SrSn3S4 (Pm), Fe on Sn's site, site 1a at 0.21 0 0.51 | r2SCAN+rVV10 with HSE06 band edges | unpaired-spin count for q = 0: 4 | unpaired-spin count for q = -1: 3
Ba2Mg3F10 (C2/m), Al on Mg's site, site 4i at 0.32 0 0.98 | r2SCAN with HSE06 band edges | unpaired-spin count for q = +1: 0.00 | unpaired-spin count for q = 0: 1 | unpaired-spin count for q = -1: 0.00
GaSe (C2/m), Se vacancy, site 4i at 0.34 0 0.94 | r2SCAN+rVV10 with HSE06 band edges (remark: further charges may be stable) | unpaired-spin count for q = +2: 0.00 | unpaired-spin count for q = 0: 0.00 | unpaired-spin count for q = -1: 1 | unpaired-spin count for q = -2: 0.00
rhombohedral SrZr4(AsO4)6 (R-3), substitutional aluminum on the zirconium site, direct coordinates 0 0 0.15, Wyckoff symbol 6c | r2SCAN with HSE06 band edges (remark: further charges may be stable) | unpaired-spin count for q = 0: 1 | unpaired-spin count for q = -1: 0.00
corundum-type Mg4Nb2O9, native magnesium interstitial | r2SCAN with HSE06 band edges (remark: further charges may be stable) | unpaired-spin count for q = +2: 0.00 | unpaired-spin count for q = +1: 1 | unpaired-spin count for q = 0: 2
monoclinic GaAl3N4 (Cm), substitutional oxygen on the nitrogen site, Wyckoff position 2a (0.44, 0, 0.76) | r2SCAN with HSE06 band edges | unpaired-spin count for q = +1: 0.00 | unpaired-spin count for q = 0: 1 | unpaired-spin count for q = -1: 0.00
monoclinic La2ZnPdO6 (P21/c), lanthanum-on-zinc antisite defect | r2SCAN with HSE06 band edges (remark: further charges may be stable) | unpaired-spin count for q = +1: 0.00 | unpaired-spin count for q = 0: 1
triclinic SrMoN3 (P1), nitrogen-site vacancy, Wyckoff position 1a (0.65, 0.38, 0.68) | r2SCAN with HSE06 band edges (remark: further charges may be stable) | unpaired-spin count for q = +2: 1 | unpaired-spin count for q = +1: 0.00
MgSO4·H2O (C2/c), N on O's site, site 8f at 0.2 0.48 0.85 | r2SCAN with HSE06 band edges (remark: further charges may be stable) | unpaired-spin count for q = 0: 1 | unpaired-spin count for q = -1: 0.00
delafossite copper scandium oxide (R-3m), substitutional nitrogen on the oxygen site | r2SCAN with HSE06 band edges (remark: further charges may be stable) | unpaired-spin count for q = 0: 1 | unpaired-spin count for q = -1: 0.00
monoclinic Bi3InMo2O12 (C2/c), indium-on-bismuth antisite defect, Wyckoff position 4e at (0, 0.16, 0.25) | r2SCAN with HSE06 band edges | unpaired-spin count for q = +4: 2 | unpaired-spin count for q = +3: 1 | unpaired-spin count for q = +2: 0.00 | unpaired-spin count for q = 0: 0.00 | unpaired-spin count for q = -1: 1 | unpaired-spin count for q = -2: 0.00
orthorhombic Sr2ScGaO5, gallium-on-scandium antisite defect | r2SCAN with HSE06 band edges | unpaired-spin count for q = +1: 1 | unpaired-spin count for q = 0: 0.00
cubic Y2ZnSe4 (Fd-3m), native selenium interstitial | r2SCAN+rVV10 with HSE06 band edges | unpaired-spin count for q = +2: 0.00 | unpaired-spin count for q = +1: 1 | unpaired-spin count for q = 0: 0.00
rhombohedral Y4Ti3GeO14 (R-3m), substitutional niobium on the titanium site | r2SCAN with HSE06 band edges | unpaired-spin count for q = +1: 0.00 | unpaired-spin count for q = 0: 1 | unpaired-spin count for q = -1: 0.00
monoclinic Ca5ZnO6 (C2/m), substitutional nitrogen on the oxygen site, Wyckoff position 8j (0.24, 0.34, 0.75) | r2SCAN with HSE06 band edges (remark: further charges may be stable) | unpaired-spin count for q = +3: 0.00 | unpaired-spin count for q = 0: 1 | unpaired-spin count for q = -1: 0.00
tetragonal ErPO4 (erbium phosphate) (I41/amd), substitutional carbon on the oxygen site | r2SCAN with HSE06 band edges (remark: further charges may be stable) | unpaired-spin count for q = +4: 0.00 | unpaired-spin count for q = +2: 0.00 | unpaired-spin count for q = +1: 1 | unpaired-spin count for q = 0: 2 | unpaired-spin count for q = -1: 1 | unpaired-spin count for q = -2: 0.00
spinel AgIn5S8, substitutional nitrogen on the sulfur site, Wyckoff position 16e at (0.38, 0.38, 0.38) | r2SCAN with HSE06 band edges | unpaired-spin count for q = +3: 2 | unpaired-spin count for q = +2: 1 | unpaired-spin count for q = +1: 0.00 | unpaired-spin count for q = -1: 0.00
rhombohedral lanthanum gallate, substitutional nickel on the gallium site | r2SCAN with HSE06 band edges (remark: further charges may be stable) | unpaired-spin count for q = +3: 0.00 | unpaired-spin count for q = +1: 0.00 | unpaired-spin count for q = 0: 1 | unpaired-spin count for q = -1: 2 | unpaired-spin count for q = -3: 0.00
two-layer pseudowollastonite (calcium metasilicate), oxygen-site vacancy, 8f site, fractional coordinates 0.23, 0.4, 0.39 | r2SCAN with HSE06 band edges (remark: further charges may be stable) | unpaired-spin count for q = +2: 0.00 | unpaired-spin count for q = +1: 1 | unpaired-spin count for q = 0: 0.00
orthorhombic AgVO3·H2O (Pnma), substitutional chlorine on the oxygen site, direct coordinates 0.2 0.25 0.23, Wyckoff symbol 4c | r2SCAN+rVV10 with HSE06 band edges (remark: further charges may be stable) | unpaired-spin count for q = +1: 0.00 | unpaired-spin count for q = 0: 1
tetragonal K2Na4Be2O5 (P42/mnm), substitutional lithium on the beryllium site | r2SCAN with HSE06 band edges (remark: further charges may be stable) | unpaired-spin count for q = 0: 1 | unpaired-spin count for q = -1: 0.00
V2Te2O9 (P21/c), interstitial V | r2SCAN with HSE06 band edges (remark: further charges may be stable) | unpaired-spin count for q = +5: 0.00 | unpaired-spin count for q = +4: 1 | unpaired-spin count for q = +1: 2
monoclinic SrO2 (strontium peroxide) (C2/c), hydrogen interstitial | r2SCAN with HSE06 band edges | unpaired-spin count for q = +1: 0.00 | unpaired-spin count for q = 0: 1 | unpaired-spin count for q = -1: 0.00
monoclinic Mg5ZnO6 (C2/m), substitutional cobalt on the magnesium site, Wyckoff position 2a (0, 0, 0) | r2SCAN with HSE06 band edges (remark: further charges may be stable) | unpaired-spin count for q = +2: 1 | unpaired-spin count for q = +1: 0.00 | unpaired-spin count for q = 0: 3 | unpaired-spin count for q = -1: 2